We ran DFT (LDA) on a sheet of BiTeI (+0.75% biaxial strain in its plane) and found that its lowest ω_opt(Γ) (< 0 if imaginary) is 72.11 cm^-1.
We ran DFT-PBEsol on Li2CdSb (space group Fm-3m, cubic) and found that its lowest ω_opt(Γ) (< 0 if imaginary) is 79.56 cm^-1.
When a two-dimensional (2D) nanosheet of GeC (uniaxial strain of +0.8% parallel to the shortest primitive vector) is calculated with DFT-PBEsol, the lowest ω_opt(Γ) (< 0 if imaginary) is 286.4 cm^-1.
We ran SevenNet-0 (machine-learned potential) on Ir2RhNiAl4 (space group P4mm, tetragonal) and found that its lowest ω_opt(Γ) (< 0 if imaginary) is 55.31 cm^-1.
We ran MACE-MPA-0 (machine-learned potential) on VNi2AlO6 (space group R3, rhombohedral) and found that its lowest ω_opt(Γ) (< 0 if imaginary) is 176.4 cm^-1.
When HfSSe (space group P-3m1, trigonal) is calculated with r2SCAN+rVV10, the lowest ω_opt(Γ) (< 0 if imaginary) is 21.61 cm^-1.
We ran DFT-PBEsol on PbHfO2S (space group P4/mmm, tetragonal) (under 3 GPa pressure) and found that its lowest ω_opt(Γ) (< 0 if imaginary) is -101.8 cm^-1.
When MgZnSeTe (space group Pmm2, orthorhombic) ((001) in-plane biaxial strain of +1.5%) is calculated with DFT-r2SCAN, the lowest ω_opt(Γ) (< 0 if imaginary) is 64.10 cm^-1.
When CuGaCd (space group Pmmm, orthorhombic) is calculated with PET-OMAD-S (machine-learned potential), the lowest ω_opt(Γ) (< 0 if imaginary) is 52.04 cm^-1.
When wurtzite GaAs (space group P63mc, hexagonal) (+3.6% strain applied along the [11-20] axis) is calculated with GFN1-xTB (tight binding), the lowest ω_opt(Γ) (< 0 if imaginary) is 47.02 cm^-1.
We ran SevenNet-l3i5 (machine-learned potential) on H2ZrMoO6 (space group R-3, rhombohedral) and found that its lowest ω_opt(Γ) (< 0 if imaginary) is -1532 cm^-1.
We ran DFT-r2SCAN on rock-salt ScS (space group Fm-3m, cubic) (+2% (001) biaxial strain, out-of-plane dimension fixed) and found that its lowest ω_opt(Γ) (< 0 if imaginary) is 277.3 cm^-1.
We ran MACE-MPA-0 (machine-learned potential) on NbCrAlC (space group P63mc, hexagonal) and found that its lowest ω_opt(Γ) (< 0 if imaginary) is 83.06 cm^-1.
We ran PET-OMat-S (machine-learned potential) on CaZnNI (space group R3m) and found that its lowest ω_opt(Γ) (< 0 if imaginary) is 51.94 cm^-1.
When ZrNbCN (space group P4/mmm) (+1.2% biaxial strain in the (001) plane) is calculated with DFT-PBEsol, the lowest ω_opt(Γ) (< 0 if imaginary) is 196.3 cm^-1.
We ran PET-OMat-S (machine-learned potential) on Cu2AuAl (space group Fm-3m, cubic) (under 2.5 GPa pressure) and found that its lowest ω_opt(Γ) (< 0 if imaginary) is 152.7 cm^-1.
We ran CHGNet 0.3.0 (machine-learned potential) on delta′-LiAl3 (+0.75% strain applied along the [111] axis) and found that its lowest ω_opt(Γ) (< 0 if imaginary) is 148.3 cm^-1.
When CaMgFeH6 (space group F-43m, cubic) is calculated with DFT (LDA), the lowest ω_opt(Γ) (< 0 if imaginary) is 189.5 cm^-1, the relative permittivity ε_r (electronic contribution, averaged over directions) is 5.575, the polarization-averaged long-wavelength refractive index is 2.361 and the optical birefringence (extraordinary minus ordinary) is 0.000.
We ran rigid-ion Morse (force field) on Ca3Zr2O7 (space group I4/mmm) and found that its lowest ω_opt(Γ) (< 0 if imaginary) is -97.89 cm^-1.
When CdZn7S8 (space group P3m1) (+1.8% shear strain between [0001] and [1-100]) is calculated with DFT-r2SCAN, the lowest ω_opt(Γ) (< 0 if imaginary) is 28.87 cm^-1, the relative permittivity ε_r (electronic contribution, averaged over directions) is 5.457 and the polarization-averaged long-wavelength refractive index is 2.336.
We ran EAM (force field) on Pt2Au (space group P-3m1, trigonal) and found that its lowest ω_opt(Γ) (< 0 if imaginary) is 41.18 cm^-1.
When alpha-PbO is calculated with DFT (LDA), the lowest ω_opt(Γ) (< 0 if imaginary) is 88.43 cm^-1.
When Lu6AuHg (space group Pm-3, cubic) is calculated with PET-MAD-S 1.6 (machine-learned potential), the lowest ω_opt(Γ) (< 0 if imaginary) is 22.29 cm^-1.
We ran EAM (force field) on γ-TiAl (space group P4/mmm) (at 3 GPa) and found that its lowest ω_opt(Γ) (< 0 if imaginary) is 287.6 cm^-1.